DFT results

| Crystal | Symmetry | System | Method | Remark | Electron work function [eV] |
|---|---|---|---|---|---|
| LaPtPdGa₂ (100) | #129 | 8.6 Å film | r²SCAN+SOC | - | 3.93 |
| TiAl₆ (100) | #12 | 9.5 Å film | DFT-r2SCAN | - | 3.97 |
| BaAu₂GaGe (100) | #129 | 9.2 Å film | HSE12s+SOC | - | 3.68 |
| Ti₃AuAl₂ (110) | #123 | 4.0 Å film | DFT-HSE06 | - | 4.13 |
| Ru₅Rh (001) | #12 | 8.5 Å film | DFT-r2SCAN | - | 5.03 |
| Au₆Zn₈Ga (0001) | #148 | 10.7 Å film | DFT (LDA) | - | 4.60 |
| BaMnFeAs₂ (100) | #119 | 7.9 Å film | r²SCAN+rVV10 | - | 3.80 |
| La₂Ni₂Ag (101) | #127 | 11.8 Å film | HISS | - | 2.72 |
| Hf₂Nb₃C₂N₃ (100) | #12 | 13.8 Å film | DFT-HSE06 | - | 4.67 |
| IrTe5 | - | (010) film, about 8 Å thick, with Se for the outermost Te | DFT-r2SCAN | - | 5.27 |
| Fe₃Al (triiron aluminide) | #194 | (0001) surface plane, 10.3 Å film | DFT-r2SCAN | - | 4.91 |
| Zr₂S₃ (010) | #12 | 5.4 Å film | DFT-PBEsol | - | 4.45 |
| La2Ag2O5 | C2/m | (100) surface, 12.3 Å film | DFT-PBEsol | doubtful | 4.77 |
| MgPdAu₆ (100) | #139 | 6.0 Å film | DFT-HSE06 | - | 4.72 |
| NaRuPb₂O₆ (001) | #14 | 16.1 Å film | DFT-HSE06 | - | 4.56 |
| Ir₃Ga₂Al (110) | #123 | 8.5 Å film | optB88-vdW | - | 5.05 |
| TaRu | - | slab cut parallel to the (010) plane, about 10 Å thick, with Cu for the outermost Ru | mBEEF | - | 4.63 |
| BaIr₂In₅ (100) | #71 | 6.5 Å film | DFT-PBEsol | - | 3.83 |
| Co3CuAl2 | P4mm | (110) surface, 7.9 Å film | HISS | - | 4.59 |
| V3Mo3Sb2 | R32 | (10-10) surface, 10.1 Å film | DFT (LDA) | - | 4.49 |
| Cu₂Ni₃Ge₂ (101̄1) | #166 | 10.1 Å film | DFT (LDA) | - | 4.92 |
| Ti₂Cr (101) | #139 | 8.7 Å film | DFT (LDA) | - | 3.45 |
| PtNi₅ (101̄0) | #164 | 6.6 Å film | DFT-PBEsol | - | 5.08 |
| Ta₂Mo₃S₅Se₅ | #8 | ultrathin sheet, 1 layer | rVV10 | doubtful | 5.62 |
| W₂Mo₃S₉Se | - | substitutional N on the S site (NS) (site 8 of 9) in a sheet, 11.1% N | TASK | doubtful | 5.78 |
| Y₂ZrRh₃ (101̄0) | #164 | 16.3 Å film | DFT-PBEsol | - | 3.02 |
| In₄SnTe₅ (100) | #139 | 8.8 Å film | BEEF-vdW | - | 4.66 |
| Ca₂Pd₂Au₃ (100) | #12 | 13.4 Å film | vdW-DF3-opt1 | - | 3.67 |
| Pt₃Cu₄ (100) | #139 | 4.1 Å film | DFT-PBEsol | - | 4.99 |
| BiO2 | C2/c | (001) surface, 6.6 Å film | r²SCAN+D3(BJ) | - | 5.30 |
| Au₃Sn₂Bi₂ (110) | #12 | 4.0 Å film | DFT-HSE06 | - | 4.22 |
| Nb2TiMoC4 | I-4m2 | (100) surface, 6.6 Å film | HISS | - | 3.64 |